Within rev-vdW-DF2, atomic iodine adsorbed on Al-terminated Al3Ti(110) is found to have a shortest adsorbate-to-substrate I–Al bond distance of 2.79 Å.